DFT results

rutile TiO2 with 2 In for Ti and 1 W for Ti in 16 formula units, lowest arrangement found, stress-free, space group P1 | HSE06 on r2SCAN+rVV10 geometries (remark: not checked against measurements; the rutile cell can't hold a distortion that may lower it) | computed bandgap energy 3.38 eV
amorphous ternary oxide containing indium and zinc in a mole ratio of 1 to 2, Zn atom (bonded to 4 O; 3.87 Å from the defect) at an O vacancy with two H 4.3 Å away (charge 0; as two H on metals; the missing O was bonded to 4 In; the metals nearest to the vacant site are In at 2.2 Å, In at 2.7 Å, In at 2.7 Å, In at 2.9 Å and Zn at 3.0 Å) | LAK on r2SCAN geometries (remark: such values missed their lab check; a learned potential made the glass; includes a lasting rearrangement of the glass) | ⁶⁷Zn quadrupole coupling C_Q (eQV_zz/h) 22.1 MHz